Computed values

When a H interstitial in alpha-quartz germanium dioxide in P3121 (charge +1, C1 symmetry, atom: the defect's H, with 1 O as neighbours) is calculated with DFT (r2SCAN), the largest principal self-force constant with all other atoms frozen is 37.1 eV/Å², the intermediate principal value of the onsite force-constant tensor Φii (all other atoms clamped) is 5.32 eV/Å², the self-force constant along the softest principal axis with the rest of the lattice frozen is 1.64 eV/Å² and the H − D isotopic difference in harmonic zero-point vibrational energy (ZPVE) is 89 meV. When Si–O bond cleavage in Si(OSiH3)(OH)F-OSiH3 (SiO2 cluster model) by HF with H3PO4 in aqueous solution (3 extra explicit H2O, [preassociated etchant] = 1 M, associative mechanism) is calculated with LC-ωPBE-D3(BJ)/SMD//B3LYP-D4 (remark: this method missed its lab check; a structure keeps a stray imaginary mode), the G_rel of the 1st intermediate (adduct, T = 25 °C, referenced to separated reactants) is 26.4 kJ/mol. When iron atom replacing zirconium in a free-standing 1T-ZrSe2 monolayer is calculated with rev-vdW-DF2 (remark: a shallow level, mostly set by the cell's size; depends on the cell's size; such values missed their lab check), the acceptor ionization energy (0/1−) is 0.15 eV, the (0/1−) level's depth below the conduction band minimum is 0.30 eV and the defect level ε(0/-1) with respect to the vacuum level is -5.61 eV. We ran r2SCAN on HSE06 geometries on Cl on C's site next to Ti on Si's site in 4H-SiC in P63mc (4H polytype, charge -1, spin 1, on the quasi-cubic site of C and the quasi-cubic site of Si, about Cs symmetry, nucleus: Si with 4 C at 1.81 to 1.91 Å, 3.17 Å from the atom with the most spin, mean of 4 alike) (remark: the isotropic part lacks core polarization) and found that its Fermi-contact hyperfine coupling a for silicon-29 is -11.2 MHz and its b(²⁹Si) (A∥ = a + 2b) is -0.57 MHz.